Simulation summary

Formula  Symmetry  Case  Functional  Remark  Result
amorphous gallium zinc oxide with an atomic Ga:Zn ratio of 2:1  -  O atom (neighbours Ga at 1.85 Å (which has 4 O), Ga at 1.86 Å (4 O), Ga at 1.93 Å (3 O); 3.13 Å from the defect) at an O vacancy (charge 0; the missing O was bonded to 3 Ga; nearest metals Ga at 1.4 Å, Ga at 1.6 Å, Ga at 2.3 Å, Ga at 3.4 Å and Zn at 3.4 Å), 1 eV broadening applied, energy calibrant: measured ZnO peak  LAK with a full core hole on r²SCAN geometries  not checked against measurements; a learned potential made the glass  peak cross-section of the O K-edge absorption (1st of 3 peaks) 1.19 Mb; peak cross-section of the O K-edge absorption (2nd of 3 peaks) 1.01 Mb; peak cross-section of the O K-edge absorption (3rd of 3 peaks) 0.40 Mb
amorphous In-Ga-Zn-O (In:Ga:Zn = 2:1:3)  -  Zn atom (bonded to 4 O; to 5 O without the defect; 2.00 Å from the defect) at an O vacancy holding one H (charge -1; as H on metal; the missing O was bonded to 1 In and 3 Zn; nearest metals In at 1.6 Å, Zn at 2.0 Å, Zn at 2.0 Å, Zn at 2.2 Å and Zn at 3.1 Å)  r²SCAN  not checked against measurements; a learned potential made the glass; it may ionize in a larger cell; metals trap two of the electrons, and in HSE06 such forms are almost never as stable as charge +1; without the cell's charged background, about 0.2 eV higher per unit of positive charge; with the core hole its sign may differ  initial-state Zn 1s binding-energy shift (relative to its element's mean in the defect-free film) 0.57 eV; initial-state Zn 1s binding-energy shift (relative to the same atom without the defect) 0.61 eV
amorphous In-Ga-Zn-O (In:Ga:Zn = 1:1:2)  -  H on metal at an O vacancy holding two H (charge +2)  LAK on r²SCAN geometries  such values missed their lab check, which had only other elements; a learned potential made the glass; some sites include a lasting rearrangement of the glass  size of the quadrupole coupling C_Q of ²H (mean over 8 sites) 0.049 MHz; size of the quadrupole coupling C_Q of ²H (lowest of 8 sites) 0.034 MHz; size of the quadrupole coupling C_Q of ²H (highest of 8 sites) 0.069 MHz; scatter (1σ) of the size of the quadrupole coupling C_Q of ²H (over 8 sites) 0.012 MHz
rutile GeO2  P42/mnm  Nb on Ge's site next to a vacancy of Ge, in the lowest form on its migration path  r²SCAN  a rival form or path lies close; not checked against measurements  relaxation volume (charge -3, Fermi level at the valence band top) 15.0 Å³; relaxation volume (charge -3, Fermi level at the conduction band bottom) -9.6 Å³
GaAlSb2  P-4m2  Si on Al's site, an ordered alloy  r²SCAN+rVV10 with HSE06 band edges  this method missed its lab check  highest stable charge 1 e; lowest stable charge 0.00 e
amorphous gallium zinc oxide with an atomic Ga:Zn ratio of 5:1  -  O atom (bonded to 3 Ga; 3.06 Å from the defect) at an O vacancy with one H 2.4 Å away (charge -1; as H on metal; the missing O was bonded to 2 Ga and 1 Zn; the metals nearest to the vacant site are Ga at 1.5 Å, Zn at 1.7 Å, Ga at 2.1 Å, Ga at 2.6 Å and Ga at 2.9 Å)  r²SCAN  not checked against measurements; a learned potential made the glass; metals trap two of the electrons; without the cell's charged background, about 0.2 eV higher per unit of positive charge; with the core hole its sign may differ  initial-state O 1s binding-energy shift (relative to its element's mean in the defect-free film) 0.23 eV; initial-state O 1s binding-energy shift (relative to the same atom without the defect) -0.43 eV
Pt5 cluster adsorbed on monolayer MoTe2  -  no chemical reaction with the support  GGA-PBEsol  the same calculation in r2SCAN+rVV10 missed its lab check  energy of the heaped or upright form less the flat-lying form -0.62 eV
4H-SiC  P6_3mc  pair made of substitutional vanadium on the silicon site and the carbon vacancy, 4H, Q = 0, total spin S = 1/2, h-site C and h-site Si, approximate Cs site symmetry  PBEsol on HSE06 geometries  -  net spin on all the C atoms 0.07 electrons; net spin on all the Si atoms 0.10 electrons; net spin on all the V atoms 0.84 electrons
γ-InSe (R3m) doped with Sn on 2% of the In sites (3.4×10²⁰ cm⁻³)  -  bulk layered crystal, periodic array of neutral dopants, site beside 3 Se and 1 In (in its layer's upper half, along z), at the undoped r2SCAN+rVV10 lattice, site symmetry m, no spin-orbit coupling  LAK on r²SCAN+rVV10 geometries  not checked against measurements; another form is close in energy, and other methods may prefer it  calculated mean energy of the majority-spin impurity band in the gap (above the valence band edge) 0.78 eV; calculated bottom of the majority-spin impurity band in the gap (above the valence band edge) 0.67 eV; calculated top of the majority-spin impurity band in the gap (above the valence band edge) 0.81 eV; filling of the majority-spin impurity band in the gap 100 %; share on Sn of the majority-spin impurity band in the gap 21 %; share on Sn's neighbors of the majority-spin impurity band in the gap 48 %
clean (100) surface of MgO  -  F atom (bonded to 2 Mg of the surface) of reacted XeF2 (split into Xe (with no bond to the surface) and 2 × F (on Mg)), at a coverage of 0.71/nm²  PBEsol ΔSCF on r²SCAN+rVV10 geometries  not checked against measurements; other products may be lower  core-level F 1s binding-energy shift (relative to F bonded to Xe in gaseous XeF2) -3.68 eV
SrF2 in its bulk form  Fm-3m  etch reaction SrF2(s) + PEt3(g) → SrF2(PEt3)(g)  r²SCAN+rVV10  -  overall reaction energy per atom removed 3.78 eV
amorphous indium gallium oxide with an atomic In:Ga ratio of 1:5  -  O atom (bonded to 2 In and 1 Ga; 3.96 Å from the defect) at interstitial H (charge -1; as H on metal; nearest metals Ga at 1.5 Å, Ga at 2.7 Å, Ga at 2.8 Å, Ga at 2.9 Å and Ga at 3.1 Å)  HSE06 on r²SCAN geometries  such values missed their lab check; a learned potential made the glass; usually not the lowest form at this charge  quadrupole coupling C_Q of ¹⁷O -3.86 MHz
monoclinic ZrO2  -  carbon-yttrium pair (C_{O}–Y_{Zr}), charge state 0, 3-fold coordinated O site, C1 symmetry  RPBE at r²SCAN's lattice  -  bond length C-O (at the defect) 1.445 Å
substitutional Zn on Si sites at the (131) twin boundary of C54-TiSi2  -  lowest-energy configuration, one solute atom per 0.73 nm² of boundary, a the shortest and c the longest lattice vector  r²SCAN  -  shortest Zn-Si distance from the solute 2.48 Å; shortest Zn-Ti distance from the solute 2.54 Å; Bader charge of the Zn solute -0.30 e; Voronoi volume of the Zn solute 14.0 Å³
aqueous cleavage of the Si-Ge bond of Si(OH)-Ge at a corner of a ten-atom cage cut from silicon and capped with H, as on a (111) face, with Si elsewhere (a cluster model of SiGe) by HF  -  3 extra explicit H2O, [etchant] = 1 M, associative pathway  ωB97M-V/SMD//B3LYP-D4  this method missed its lab check; rough, as its top isn't a saddle; ωB97M-V's barriers for Ge and SiGe are far above those from measured etch rates  Gibbs energy barrier at 25 °C (largest rise from the reactants or any minimum reached first) 64.0 kJ/mol; log10 of the Eyring rate per bond in s⁻¹ (25 °C, 1 mol/L of etchant) 1.6; log10 of the second-order Eyring rate constant per bond in L mol⁻¹ s⁻¹ (25 °C, dilute limit) 1.6
one Co adatom on free-standing monolayer 1T-PtSe2 with one Pt vacancy  -  -  rev-vdW-DF2 on r²SCAN+rVV10 geometries  not checked against measurements; the top is a crossing of two electronic states; a trap on the path costs more to leave; from below, a trap on the path costs more to leave; leaving the opening costs more; this method shows no barrier at that structure  barrier to pass through the sheet from where it lands (from above) -0.03 eV
a single Rh adatom at an A step (with a square microfacet) of Zn(0001)  -  -  RPBE  the same calculation in r2SCAN+rVV10 missed its lab check on barriers; the adatom is metastable, as it's lower once it enters or rearranges the surface; the adatom is partly embedded, or the surface buckles under it  hopping barrier along the step's foot 0.006 eV
β-Si3N4  P63/m  vacancy of N next to interstitial H, on the N site with 3 Si neighbours at a mean 1.73 Å, net spin 0 μB at charge 0 and 1 μB at charge -1, in a metastable form at charge -1  HISS  one charge is never the lowest (negative U); such barriers missed their lab check, and real ones can be far lower  classical capture barrier from the configuration-coordinate curves (electron capture at charge 0) 0.04 eV; Marcus capture barrier (electron capture at charge 0) 0.03 eV
Ru  P6_3/mmc  Al-O pair (Al on Ru's site and interstitial O), 96-site supercell, pair distance 1.72 Å, no shared host neighbors, O coordinated to 3 Ru  RPBE on rescaled r²SCAN geometries  not checked against measurements  binding energy (positive if they attract) 1.135 eV
gas-phase dissociation CoFCl(tmeda)⁺ → CoFCl⁺ + tmeda  -  tmeda: tetramethylethylenediamine  ωB97M-V//ωB97X-D3(BJ)  not checked against measurements  dissociation energy at 0 K 5.52 eV
amorphous gallium zinc oxide with an atomic Ga:Zn ratio of 1:1  -  O atom (bonded to 1 Ga and 2 Zn; 2.87 Å from the defect) at an O vacancy holding one H (charge -1; as H on metal; the missing O was bonded to 1 Ga and 3 Zn; nearest metals Ga at 1.8 Å, Zn at 2.6 Å, Zn at 2.6 Å, Zn at 2.7 Å and Ga at 2.8 Å)  r²SCAN  not checked against measurements; a learned potential made the glass; metals trap two of the electrons; includes a lasting rearrangement of the glass; without the cell's charged background, about 0.2 eV higher per unit of positive charge; with the core hole its sign may differ  initial-state O 1s binding-energy shift (relative to its element's mean in the defect-free film) -0.53 eV; initial-state O 1s binding-energy shift (relative to the same atom without the defect) -0.04 eV
an extra Pt atom in amorphous HfO2  -  charge +4, Fermi level at mid-gap, mean over cells' lowest sites  DD-PBE0 on r²SCAN geometries  not checked against measurements; a learned potential made the glass; the glass settled further in some cells  solution energy (against a free Pt atom) 0.31 eV
Si2Cl6(ads) on NiSi2(111) (Si-term., 1.7 PF3/nm² preadsorbed)  -  surface cell area 1.15 nm²  rev-vdW-DF2  this method missed its lab check on clean surfaces  adsorption energy (negative if bound) -0.60 eV; change in adsorption energy from the clean surface (positive if weaker) -0.11 eV
β-Ga2O3  -  lithium-sulfur pair (Li_{Ga}–S_{O}), charge -1, spin 1/2, on the Ga site with 4 O at a mean 1.84 Å and the O site with 3 Ga at a mean 1.91 Å, about Cs symmetry, nucleus: Ga with 4 O at 1.83 to 1.87 Å, 3.29 Å from the atom with the most spin, mean of 2 alike  r²SCAN on HSE06 geometries  this charge is never the stable one  quadrupole coupling eQVzz/h of ⁶⁹Ga 17.1 MHz; net spin on the atom (in its Voronoi cell) 0.001 electrons